Calculated properties

Calculations on an adsorbed In monomer at a type-B step (triangular microfacet) on Ru(0001) with GGA-PBEsol yield an energy at the step's foot relative to the terrace of -0.648 eV.

With r2SCAN+rVV10, we obtain for an isolated Al adatom at an Ge-alloyed B-type step edge on Al(111) (Ge in alternate edge sites) (remark: the adatom is metastable, as it's lower once it enters or rearranges the surface; the added element's arrangement is assumed) an energy at the step's foot relative to the terrace of -0.600 eV.

With r2SCAN+rVV10, we obtain for a single Ir adatom at an A step (with a square microfacet) of Pt(111) (remark: functionals disagree on its spin; the slab's magnetism may be an artefact) an energy at the step's foot relative to the terrace of -1.449 eV.